Simulation summary

| Formula | Space group | System | Method | Calculated band gap [eV] |
|---|---|---|---|---|
| Ba-Ag compound Ba$_{2}$Ag | - | (100) thin film, ca. 12 Å thick, outermost silver exchanged for zinc | HSE | 0.0 |
| monoclinic Ca-Mg-Au-In compound CaMgAuIn | C2/m, no. 12 | (110) surface plane, 4.1 Å thick | HSE12s+SOC | 0.0 |
| tetragonal LaRh$_{2}$P$_{2}$ (lanthanum rhodium phosphide) | P4/nmm, no. 129 | (100) surface plane, 8.3 Å thick | HSE | 0.0 |
| HfTaNb | P3m1 | (11-20) surface, 9.4 Å film | GGA-PBEsol | 0.0 |
| rhombohedral Au$_{3}$O$_{2}$ (gold oxide) | R-3m, no. 166 | - | r²SCAN | 0.0 |
| AuAgIn | I4mm | (110) surface, 7.6 Å film | r²SCAN | 0.0 |
| trigonal Mo-Pd-Au compound MoPd$_{2}$Au$_{2}$ | P-3m1, no. 164 | (10-10) surface plane, 7.2 Å thick | r²SCAN+SOC | 0.0 |
| RbAuO | I4/mmm | - | B3LYP | 3.1 |